[transition-state theory on ωB97M-V//r2SCAN+rVV10 with a CCSD(T) cluster correction] silicon (100)-(2×1) with a single hydrogen on each dimer atom, etch step (*Ge)(*Si)(*SiH)SiF + HF(g) → (*Si)(*SiH)SiF2 + *GeH (HF breaking the Si-Ge back bond; Ge in place of one of the site's Si neighbours), 1.18 nm^2 surface supercell (remark: r2SCAN+rVV10 missed its lab check on barriers): log10 r (r in s⁻¹ per free site) from the gas phase at 1 Torr, 25 °C = -20.6, log10 r (r in s⁻¹ per free site) from the gas phase at 1 Torr, 250 °C = -10.5, log10 r (r in s⁻¹ per free site) from the gas phase at 1 Torr, 600 °C = -5.0, log10 of the first-order rate constant in s⁻¹ for reaction of the adsorbed reactant at 25 °C = -16.1, log10 of the first-order rate constant in s⁻¹ for reaction of the adsorbed reactant at 250 °C = -3.9, log10 of the first-order rate constant in s⁻¹ for reaction of the adsorbed reactant at 600 °C = 2.5
[HISS] interstitial H in amorphous In-Ga-Zn-O with an In:Ga:Zn atomic ratio of 4:1:1, model 1 (174 atoms/cell), Fermi level at EC, reservoir ½H2 (remark: a learned potential made the glass; the activation energy is too high, to judge by measurements): combined formation (lowest) and long-range migration energy, E_f + Eb, in the +1 charge state = 0.45 eV
[rev-vdW-DF2] Si(CH3)3 on Ni(111) (remark: this method missed its lab check): ΔEf (vs. CH4(g), SiH4(g), H2(g)) = -0.27 eV
[r2SCAN+rVV10] SiH3(NiPr2)/hydroxylated anatase TiO2(001), terminal OH density 4.7 nm⁻², non-dissociative adsorption, θ = 0.78 nm⁻² (remark: the real surface's reconstruction is left out): substrate deformation energy E_def,sub = 0.27 eV, E(adsorbate in adsorbed geometry) − E(relaxed free adsorbate) = 0.12 eV, interaction energy (E_int) of the distorted fragments, adsorbate and surface = -1.28 eV, ΔEc,nl on adsorption (nonlocal dispersion term) = -0.42 eV
[r2SCAN+rVV10] rearranged fluorinated β-Ga2O3(010) surface (terminal and bridging F) at an adsorbed HF coverage of 4.4 nm⁻², reaction HF(g) → HF(surface, split or whole), 1.37 nm^2 surface supercell (remark: not checked against measurements; a rebuilt layer, which a real surface needn't reach): average ΔE of reaction over the coverage range from zero to the present coverage = -1.17 eV, coverage-averaged reaction energy, 2.9 nm⁻² → this coverage = -1.20 eV
[harmonic transition-state theory on r2SCAN+rVV10//rev-vdW-DF2] the reaction SiI2N(C(CH3)(NCH3))(CH3)* → Me-amd* + SiI2* on Ru/Si-terminated CsCl-type RuSi(110), Me-amd: N,N'-dimethylacetamidinate (remark: the same calculation in rev-vdW-DF2 missed its lab check on barriers; further bonds break past the saddle): log10(kf/s⁻¹) at 200 °C = 6.4, log10(kf/s⁻¹) at 300 °C = 7.5, log10(kf/s⁻¹) at 400 °C = 8.2, log10 of the backward rate constant in site⁻¹ s⁻¹ at 300 °C and unit coverages = 10.2
[RPBE//rev-vdW-DF2] reaction cyclo[C(CCH2)CCHCHCH]* → cyclo[CCCHCHCH]* + CH2C* on Si-terminated NiSi2(111) (remark: not checked against measurements): surface reaction energy ΔE, each adsorbate in its own cell = 0.62 eV
[LC-ωPBE-D3(BJ)/SMD//B3LYP-D4] Si–H bond oxidation by peracetic acid (PAA) in water for the Si(SiH3)(SnH3)(OH)-H cluster model of SiGeSn, 3 extra explicit H2O, [etchant] = 1 M, multistep oxidation pathway (remark: this method missed its lab check; the change with temperature is unreliable): base-10 logarithm of the per-bond Eyring rate in s⁻¹ at 80 °C and an etchant concentration of 1 mol L⁻¹ = -9.0
[B2GP-PLYP-D3(BJ)//ωB97X-D3(BJ)] gaseous RuOF2, name: difluorooxoruthenium (remark: not checked against measurements; a ground state's spin is unsure): adiabatic ionization energy = 10.85 eV
[LAK on r2SCAN geometries] a-InGaZnO4, Ga atom (bonded to 5 O; 3.17 Å from the defect) at an O vacancy (charge +2; the missing O was bonded to 2 In, 1 Ga and 1 Zn; nearest metals In at 2.3 Å, In at 2.3 Å, Zn at 2.5 Å, Ga at 2.9 Å and Ga at 3.2 Å) (remark: such values missed their lab check; a learned potential made the glass): ⁷¹Ga C_Q = -15.1 MHz
[PBE0-D4//rev-vdW-DF2] solid In(Me)3, molecular crystal, space group P42/n, Z = 8 in the primitive cell (remark: the same calculation in rev-vdW-DF2 missed its lab check on differences between like compounds; melting and decomposition are ignored; this method overstates metal-organics' vapor pressures, on average over tenfold; the crystal has an imaginary mode; a very soft mode may overstate the entropy and pressure): log10 vapour pressure (Pa) at -75 °C = -2.0, log10 vapour pressure (Pa) at -25 °C = 1.4, log10 vapour pressure (Pa) at 25 °C = 3.6, subl. temp. (VP = 1 mmHg) = 263 K
[rev-vdW-DF2] fluorine loss from adsorbed SiClF (SiClF* → SiCl* + F*) on the Ni/Si-terminated NiSi(010) slab with bulk axes b < a < c (remark: not checked against measurements): surface reaction energy ΔE, each adsorbate in its own cell = -0.30 eV